formula & space group & case & functional & result \\
\hline
AlB2-type YB$_2$ & - & (11$\bar{2}$0) face, film thickness 9.8 Å & DFT (r2SCAN) & mean NN distance 2.059 Å; extent of the slab's atomic coordinates along the surface normal 8.585 Å; smallest interatomic separation 1.641 Å \\
ThCo2As2 & - & (100) film, about 8 Å thick (on the ordered crystal's own axes), with Ni for the outermost Co & DFT-PBEsol & mean NN distance 2.419 Å; vertical height h between the lowest and highest atoms 6.876 Å; first-neighbor distance from a substitutional site to the film's host atoms 2.327 Å \\
ordered In$_{0.5}$Al$_{0.5}$As$_{0.5}$Sb$_{0.5}$ & P222$_1$ & (110) face, film thickness 13.1 Å & DFT-PBE & mean NN distance 2.594 Å; extent of the slab's atomic coordinates along the surface normal 11.88 Å; smallest interatomic separation 2.471 Å \\
AuAg & R$\bar{3}$m & (11$\bar{2}$0) face, film thickness 5.8 Å & DFT-PBE & mean NN distance 2.818 Å; extent of the slab's atomic coordinates along the surface normal 4.292 Å; smallest interatomic separation 2.786 Å \\
beta-NiAl & - & (110) face, film thickness 8.2 Å & DFT-PBE & mean NN distance 2.457 Å; extent of the slab's atomic coordinates along the surface normal 6.275 Å; smallest interatomic separation 2.416 Å \\
PtNiGeSi & Pmn2$_1$ & (100) face, film thickness 5.3 Å & DFT-PBEsol & mean NN distance 2.322 Å; extent of the slab's atomic coordinates along the surface normal 3.533 Å; smallest interatomic separation 2.271 Å \\
WPdSi & Pnma & (001) face, film thickness 11.2 Å & DFT-PBE & mean NN distance 2.463 Å; extent of the slab's atomic coordinates along the surface normal 9.894 Å; smallest interatomic separation 2.369 Å \\
Ru2GeSi & P21 & (001) surface, 9.7 Å film & DFT-PBE & mean NN distance 2.412 Å; extent of the slab's atomic coordinates along the surface normal 8.722 Å; smallest interatomic separation 2.336 Å \\
zinc-blende BP & F-43m & (110) surface, 9.6 Å film & DFT-PBEsol & mean NN distance 1.925 Å; extent of the slab's atomic coordinates along the surface normal 8.274 Å; smallest interatomic separation 1.889 Å \\
pyrite PdSe$_2$ & - & (001) face, film thickness 6.1 Å & DFT (LDA) & mean NN distance 2.452 Å; extent of the slab's atomic coordinates along the surface normal 4.587 Å; smallest interatomic separation 2.431 Å \\
HgZnSSe & P3m1 & (11-20) surface, 6.1 Å film & DFT-PBEsol & mean NN distance 2.394 Å; extent of the slab's atomic coordinates along the surface normal 4.827 Å; smallest interatomic separation 2.252 Å \\
YCu & Pm-3m & (110) surface, 12.3 Å film & DFT-PBE & mean NN distance 2.915 Å; extent of the slab's atomic coordinates along the surface normal 9.884 Å; smallest interatomic separation 2.853 Å \\
3R-NbSe$_2$ & - & two-dimensional crystal, N = 3 layers & PBE+D3(BJ) & mean NN distance 2.593 Å; vertical height h between the lowest and highest atoms 15.86 Å; average spacing between adjacent layers 6.241 Å \\
ordered SnS$_{0.5}$Se$_{0.5}$ & Pmc2$_1$ & two-dimensional crystal, N = 4 layers & rev-vdW-DF2 & mean NN distance 2.688 Å; vertical height h between the lowest and highest atoms 20.11 Å; average spacing between adjacent layers 5.728 Å \\
MgCd$_2$C$_3$N$_6$ & C2/m & (010) face, film thickness 10.3 Å & DFT (r2SCAN) & mean NN distance 1.480 Å; extent of the slab's atomic coordinates along the surface normal 8.499 Å; smallest interatomic separation 1.226 Å \\
TiCd & P4/nmm & (100) face, film thickness 7.2 Å & DFT-PBEsol & mean NN distance 2.751 Å; extent of the slab's atomic coordinates along the surface normal 5.910 Å; smallest interatomic separation 2.604 Å \\
NiAgCu$_2$ & P2$_1$/m & (010) face, film thickness 6.6 Å & DFT-PBEsol & mean NN distance 2.442 Å; extent of the slab's atomic coordinates along the surface normal 5.736 Å; smallest interatomic separation 2.335 Å \\
ordered InTe$_{0.5}$Se$_{0.5}$ & C2/m & two-dimensional crystal, N = 2 layers & r2SCAN+D3(BJ) & mean NN distance 2.740 Å; vertical height h between the lowest and highest atoms 8.937 Å; average spacing between adjacent layers 5.231 Å \\
Hf$_3$C$_2$N & I4/mmm & (001) face, film thickness 20.6 Å & DFT-PBEsol & mean NN distance 2.239 Å; extent of the slab's atomic coordinates along the surface normal 18.23 Å; smallest interatomic separation 2.142 Å \\
In2PSb & - & (11-20) film, about 8 Å thick (on the ordered crystal's own axes), with As for the outermost P & DFT-PBE & mean NN distance 2.794 Å; vertical height h between the lowest and highest atoms 6.581 Å; first-neighbor distance from a substitutional site to the film's host atoms 2.676 Å \\
TiVO4 & Cmmm & (010) surface, 9.9 Å film & DFT-PBE & mean NN distance 1.894 Å; extent of the slab's atomic coordinates along the surface normal 8.961 Å; smallest interatomic separation 1.798 Å \\
ordered CdS$_{0.5}$Se$_{0.5}$ & P3m1 & (11$\bar{2}$0) face, film thickness 6.3 Å & DFT (r2SCAN) & mean NN distance 2.525 Å; extent of the slab's atomic coordinates along the surface normal 4.690 Å; smallest interatomic separation 2.462 Å \\
ordered PbTe$_{0.5}$S$_{0.5}$ & R$\bar{3}$m & (11$\bar{2}$0) face, film thickness 6.5 Å & DFT-PBEsol & mean NN distance 2.942 Å; extent of the slab's atomic coordinates along the surface normal 4.626 Å; smallest interatomic separation 2.862 Å \\
Co$_2$ZrSi$_2$ & I4/mmm & (100) face, film thickness 7.4 Å & DFT-PBEsol & mean NN distance 2.327 Å; extent of the slab's atomic coordinates along the surface normal 5.864 Å; smallest interatomic separation 2.194 Å \\
InGa$_2$Bi$_3$ & I$\bar{4}$m2 & (100) face, film thickness 9.3 Å & DFT-PBE & mean NN distance 2.814 Å; extent of the slab's atomic coordinates along the surface normal 7.685 Å; smallest interatomic separation 2.766 Å \\
ordered Ga$_{0.2}$Al$_{0.8}$Sb & Imm2 & (100) face, film thickness 4.4 Å & DFT (r2SCAN) & mean NN distance 2.612 Å; extent of the slab's atomic coordinates along the surface normal 2.730 Å; smallest interatomic separation 2.599 Å \\
W$_2$MoS$_5$Se & Cm & two-dimensional crystal, 1-layer & PBE+D3(BJ) & mean NN distance 2.418 Å; vertical height h between the lowest and highest atoms 3.326 Å; unit-cell parameter a 3.179 Å; b 16.50 Å \\
InGa$_2$N$_3$ & Cmc2$_1$ & (100) face, film thickness 9.9 Å & DFT-PBEsol & mean NN distance 1.934 Å; extent of the slab's atomic coordinates along the surface normal 8.499 Å; smallest interatomic separation 1.837 Å \\
ordered ZrSi$_{1.5}$Ge$_{0.5}$ & C2 & (100) face, film thickness 9.0 Å & DFT-PBE & mean NN distance 2.615 Å; extent of the slab's atomic coordinates along the surface normal 6.722 Å; smallest interatomic separation 2.529 Å \\
CoFe & R$\bar{3}$m & (11$\bar{2}$0) face, film thickness 8.9 Å & DFT-PBE & mean NN distance 2.438 Å; extent of the slab's atomic coordinates along the surface normal 7.638 Å; smallest interatomic separation 2.362 Å \\
ordered Al$_{0.5}$In$_{0.25}$Ga$_{0.25}$Te$_{0.75}$Se$_{0.25}$ & Immm & (010) face, film thickness 14.6 Å & DFT (r2SCAN) & mean NN distance 2.830 Å; extent of the slab's atomic coordinates along the surface normal 12.11 Å; smallest interatomic separation 2.626 Å \\
InAlNSb & R3m & (11$\bar{2}$0) face, film thickness 3.8 Å & DFT (LDA) & mean NN distance 2.055 Å; extent of the slab's atomic coordinates along the surface normal 3.166 Å; smallest interatomic separation 1.788 Å \\